Compound	Symmetry	Case	Method	Remark	Surface energy per unit area [J m-2]
Hf2Co4Ga3(010) surface	C2/m	film thickness 8.6 Å	PET-OMat-S (machine-learned potential)	-	1.46
Li2Cu2TiS4	I-42m	(001) surface, 22.5 Å film	LDA	doubtful: it includes the strain energy of another functional's geometry	0.59
ordered Ta3W0.5Mo0.5(100) surface	I4/mmm	film thickness 11.4 Å	SOGGA	doubtful: it includes the strain energy of another functional's geometry	2.92
LaCO(010) surface	C2/m	film thickness 7.9 Å	r2SCAN	-	0.89
CaMnIrGe2(100) surface	I-4m2	film thickness 8.0 Å	rVV10	doubtful: it includes the strain energy of another functional's geometry	1.42
TiNb10(001) surface	C2/m	film thickness 18.5 Å	r²SCAN+D3(BJ)-ATM	-	2.82
Fe3Pt2Ni(100) surface	C2/m	film thickness 19.2 Å	GAM	doubtful: it includes the strain energy of another functional's geometry	1.36
KNaCd2Sb2(11-20) surface	P-3m1	film thickness 4.8 Å	PBEsol+D3	doubtful: it includes the strain energy of another functional's geometry	0.56
Mg2Ir3Zn6(100) surface	C2/m	film thickness 8.6 Å	MS1	doubtful: it includes the strain energy of another functional's geometry	1.54
MoRh3Zn2(110) surface	P4/mmm	film thickness 8.0 Å	HSE06	doubtful: it includes the strain energy of another functional's geometry	2.08
Sr2InNbO6(010) surface	P2_1/c	film thickness 11.5 Å	r²SCAN+D3(BJ)-ATM	doubtful: it includes the strain energy of another functional's geometry	1.44
Ta5Rh4Pt	P4/mmm	(110) surface, 8.0 Å film	PET-OMat-S (machine-learned potential)	-	2.48
Ni2AgCuAl6(11-20) surface	P3m1	film thickness 4.1 Å	MACE-MPA-0 (machine-learned potential)	-	1.15
Zr2MoGe6(001) surface	C222	film thickness 6.9 Å	r²SCAN+SOC	doubtful: it includes the strain energy of another functional's geometry	1.51
NbW2Ge2Si4	I4mm	(110) surface, 6.9 Å film	HISS	doubtful: it includes the strain energy of another functional's geometry	2.45
Ti2WRh(110) surface	P4/mmm	film thickness 8.7 Å	PBEsol	-	2.69